First-principles data

Q: What does PET-MAD-S 1.6 (machine-learned potential) give for ordered RuP0.5As0.5 (#31)?
A: The compression modulus is 178 GPa.

Task: estimate the PET-OMat-S (machine-learned potential) result for the (010) facet of ordered Si1.5Ge0.5C (#9) (film thickness 5.1 Å).
Answer: E_surf 1.25 J m⁻²

Task: estimate the optB88-vdW result for InGaAlP3 (#44) (remark: doubtful: it includes the strain energy of another functional's geometry).
Answer: formation energy per atom -0.44 eV atom⁻¹

Q: What does PBE+D3(BJ) give for PdNb2O3S3 (#8)?
A: The mean density of states in a window of roughly ±0.2 eV centred on EF is 0.131 states/eV per atom.

Task: estimate the DFT-PBEsol result for the (100) facet of Ni2InBi (#31) (film thickness 6.0 Å).
Answer: mean density of states in a window of roughly ±0.2 eV centred on EF 0.702 states/eV per atom

Task: estimate the DFT-PBEsol result for the (100) surface of La3Pb7 (Cmmm) (9.5 Å film).
Answer: E_surf 0.76 J m⁻²

Task: estimate the DFT-PBE result for the (11-20) facet of PbSb2O6-type CaSb2O6 (film thickness 5.3 Å).
Answer: EA 5.33 eV

Task: estimate the DFT-r2SCAN result for the (11-20) surface of CoPdNi (P3m1) (6.6 Å film).
Answer: mean density of states in a window of roughly ±0.2 eV centred on EF 0.767 states/eV per atom, spin polarization around the Fermi energy -63.66 % and largest local spin magnetic moment μ_spin 2.162 Bohr magnetons

Q: What does DFT-PBEsol give for the (11-20) surface of FeCo3 (P-6m2) (6.1 Å film) (remark: doubtful)?
A: The spin polarization around the Fermi energy is -62.09 %.

Task: estimate the DFT-PBEsol result for an antimony dopant on a germanium site (Sb_Ge) in B20-type RhGe (site fraction 1/16).
Answer: mean density of states in a window of roughly ±0.4 eV centred on EF 0.326 states/eV per atom

Task: estimate the DFT-PBE result for a neutral Mg vacancy in MgO (R-3m) (under -2.4% of biaxial strain in the (111) plane, 32-atom cell).
Answer: mean outward displacement of first-shell atoms from the defect site 0.089 Å and largest displacement of a host atom 0.089 Å

Q: What does DFT-PBEsol give for Ba2Pd4PNSb2 (P4mm) (remark: doubtful: the cell and its end members may not have kept one structure)?
A: The mixing enthalpy with respect to P4mm BaPd2PSb and P4mm BaPd2NSb is 33.52 meV/atom.

Q: What does DFT-PBE give for an arsenic dopant on a germanium site (As_Ge) (site 4 of 5) in ordered Sn0.375Ge0.625 (#26) (5% As substitution)?
A: The mean density of states in a window of roughly ±0.4 eV centred on EF is 0.141 states/eV per atom.

Q: What does DFT-PBEsol give for BaPbTi2O6 (P4mm)?
A: The a-axis lattice constant is 3.935 Å, the c-axis lattice parameter is 8.046 Å, the ρ is 7.146 g/cc, the average nearest-neighbor distance ⟨dNN⟩ is 2.066 Å and the average distance d_avg from Pb to the 12 nearest atoms is 2.791 Å.

Task: estimate the Stillinger-Weber (force field) result for ordered CdSe0.75Te0.25 (#38).
Answer: mean atomic volume 29.2 Å³ per atom

Q: What does DFT-PBEsol give for MgCd2ZnTe3Se (#1)?
A: The average distance d_avg from Se to the 4 nearest atoms is 2.591 Å.

Q: What does r2SCAN+rVV10 give for a neutral Sn interstitial in SnGe2Sb6S3Te9 (Cm) (42-atom cell)?
A: The largest displacement of a host atom is 0.530 Å.

Q: What does DFT-PBEsol give for PdNiGe2 (#11)?
A: The a-axis lattice constant is 5.557 Å, the cell length b is 3.492 Å, the c-axis lattice parameter is 5.983 Å, the ρ is 8.879 g/cc, the average nearest-neighbor distance ⟨dNN⟩ is 2.388 Å and the conventional-cell β is 90.32 deg.

Task: estimate the DFT (LDA) result for a neutral silicon-on-platinum antisite (Si_Pt) in TiPtPd2Si4 (#6) (pure-element reservoirs, 32-atom supercell).
Answer: defect formation energy 2.43 eV

Q: What does DFT-PBE give for the (010) facet of Bi2Sb2SeTe5 (#8) (film thickness 6.4 Å)?
A: The calculated smallest direct gap is 0.214 eV.

Task: estimate the PET-OMAD-S (machine-learned potential) result for AlIn3As4 (P-43m).
Answer: formation energy per atom -0.25 eV atom⁻¹

Q: What does DFT-PBEsol give for HfPtS4 (#10)?
A: The electron effective mass m* is 0.43 mₑ.

Q: What does PBEsol+D3 give for a sheet of orthorhombic SiP (Cmc21) (1 layer)?
A: The EA is 4.21 eV.

Q: What does DFT (LDA) give for the (11-20) facet of TiMo3C2N2 (#164) (film thickness 4.3 Å)?
A: The mean density of states in a window of roughly ±0.2 eV centred on EF is 0.654 states/eV per atom.